Calculated properties

Crystal  Symmetry  Method  Bulk elastic modulus [GPa]
SrY3Si8CN13  P3  DFT (r2SCAN)  180
Os3AlSi2  P-3m1  DFT (r2SCAN)  300
ZrTi4N6  Cmcm  DFT (r2SCAN)  262
NaTeOF5  P1  r2SCAN+rVV10  19